AuCu₂ (Cmcm) | r²SCAN | mass per unit volume: 13.21 g/cc | mean nearest-neighbour distance: 2.581 Å | cell length a: 8.235 Å | cell length b: 4.497 Å | c-axis lattice parameter: 4.400 Å | avg. NN distance at the Au site (14 neighbors): 2.814 Å